Calculated properties

| Compound | Symmetry | Case | Functional | Remark | Result | expt. |
|---|---|---|---|---|---|---|
| ScInS3 | R3m, no. 160 | temperature: 300 | r2SCAN+rVV10 | - | lattice thermal conductivity along the most conductive direction at 300 K (BTE, r2SCAN) 13.86 W m-1 K-1; average lattice thermal conductivity κL at 300 K without isotope scattering (Boltzmann transport equation, r2SCAN) 10.00 W m-1 K-1; four-phonon contribution to the total scattering rate of heat-carrying phonons at 300 K (BTE, r2SCAN) 9.0 %; phonon MFP at 50% of cumulative κL at 300 K from the Boltzmann transport equation with r2SCAN 45.9 nm; phononic thermal conductivity κph parallel to the crystallographic a axis at 300 K from the BTE at the r2SCAN level 13.86 W m-1 K-1; κ_lat,b (300 K, BTE, r2SCAN) 13.86 W m-1 K-1 | - |
| Ga2AlTe3 | C2/m | - | r2SCAN+D4 | - | mass per unit volume 4.88 g/cm³; ΔE vs. competing phases 0 meV atom⁻¹ | - |
| CdBeS2 | Pna21 | - | phonons at Γ and the response to a field (r2SCAN+rVV10) | - | AMSET input static dielectric constant ε0 8.6; polar phonon effective energy ħω_eff 40 meV | - |
| Ca2AgGa3 | Cm, no. 8 | - | r2SCAN | - | shear modulus μ 35 GPa; Young's modulus 88 GPa | - |
| Y4Co3Ga16 | P4/mmm, no. 123 | - | r2SCAN | - | formation energy per atom -0.51 eV per atom | - |
| Sr2CuTeO6 | I4/m, no. 87 | - | Boltzmann equation in the hybrid HSE06 | without scattering by spins | lattice thermal conductivity anisotropy κ_max/κ_min at 300 K (HSE06) 1.28; smallest eigenvalue of the HSE06 κl tensor at 300 K 1.76 W m-1 K-1; average κL at 300 K (HSE06, BTE) 2.08 W m-1 K-1 | - |
| Sc2TiO5 | Pnma, no. 62 | - | DD-r2SCANH | - | calculated E_gap 5.48 eV | - |
| InAlTe3 | Cc | - | r2SCAN+rVV10 with independent particles and HSE06's gap, at long wavelengths | - | zero-frequency birefringence at the independent-particle level 0.095; zero-frequency IPA refractive index n(0) 2.88 | - |
| MgCdGe2P4 | I-4 | - | r2SCAN | - | shear modulus μ 37 GPa; Young's modulus 95 GPa | - |
| Ni3RhSi4 | Pm, no. 6 | - | r2SCAN | - | RMS Fermi velocity vF,rms 5.92 10⁵ m/s; ωp,a 4.74 eV; intraband plasma frequency for b-axis polarisation 4.72 eV; plasma frequency for light polarized along c 2.98 eV | - |
| TiNi3Al2 | P-3m1 | - | r2SCAN | - | formation energy per atom -0.64 eV per atom | - |
| ZnBeO2 | I-42d | - | HSE06 | - | a-axis lattice thermal conductivity at 300 K (BTE, HSE06) 27.57 W m-1 K-1; b-axis lattice thermal conductivity at 300 K (HSE06, phonon BTE) 27.57 W m-1 K-1; phonon thermal conductivity along c at 300 K from Boltzmann transport calculations with the HSE06 hybrid functional 23.82 W m-1 K-1; mean free path above which phonons carry half of the heat at 300 K (Boltzmann transport, HSE06) 160.8 nm; direction-averaged LTC in the isotopically pure limit at 300 K (phonon BTE at the HSE06 level) 27.78 W m-1 K-1; τ_4ph⁻¹/τ_tot⁻¹ for heat-carrying phonons at T = 300 K (HSE06, Boltzmann equation) 3.7 % | - |
| Y2ScN3 | P-3m1 | - | B3LYP, of the electrons alone, at long wavelengths | - | birefringence Δn 0.007; refractive index n 2.826 | - |
| Zn4B6O13 | I-43m, no. 217 | - | a fit to the RPA's screening (on r2SCAN's bands) | - | reciprocal screening length 1.49 Å⁻¹ | - |
| Ag2SiO3 | P212121 | - | Boltzmann equation in r2SCAN | - | r2SCAN BTE coherent share of κ_lat at 300 K 29.08 %; r2SCAN anisotropy ratio (max/min) of the lattice thermal conductivity κL at 300 K 1.83; smallest principal value of the lattice thermal conductivity tensor at 300 K calculated with the r²SCAN functional 1.08 W m-1 K-1; mode-averaged phonon linewidth normalized by frequency at 300 K with the r2SCAN meta-GGA 4.3 %; Tr(κL)/3 at 300 K from DFT (r2SCAN) and the Boltzmann transport equation 1.49 W m-1 K-1 | - |
| KZn2(BO3)F2 | R32, no. 155 | - | r2SCAN | - | formation energy per atom -2.34 eV per atom | - |
| TiNi austenite | - | - | r2SCAN | - | K0 175 GPa | bulk modulus = 140 GPa (B2) |
| zinc-blende GaAs | F-43m | - | HSE06 | - | calculated E_gap 1.34 eV | band gap = 1.35 eV (cubic) |
| Ba3Mn2O8 | R-3m, no. 166 | - | PBEsol+DMFT at 600 K with no U on the anions, paramagnetic, at long wavelengths | - | long-wavelength refractive index from DMFT 2.34 | - |
| Li2Ag | P6/mmm, no. 191 | - | r2SCAN+rVV10 | - | net magnetic moment μ 0.00 Bohr magnetons per atom | - |
| Pd5BiAs | P4/mmm, no. 123 | - | r2SCAN | - | shear modulus μ 25 GPa; Young's modulus 71 GPa | - |
| MnGa2 | P-1, no. 2 | - | r2SCAN | - | formation energy per atom -0.10 eV per atom | - |
| ScGe | Cmcm, no. 63 | - | PBEsol | - | electron-phonon resistivity at 300 K along the direction of highest conductivity 9.88 μΩ cm; ratio of the resistivity along the least conductive direction to that along the most conductive 5.64; phonon-limited electrical resistivity at 77 K from the Ziman formula 2.35 μΩ cm; phonon-limited (1/ρ)(dρ/dT) at T = 300 K 0.379 % per K; τ_Drude(300 K) 16.3 fs; DFT-PBEsol intraband plasma frequency 3.91 eV | - |
| MgCdSeS | Pna21 | temperature: 300 | r2SCAN | - | phonon thermal conductivity along the c axis at 300 K from r2SCAN Boltzmann transport calculations 5.62 W m-1 K-1 | - |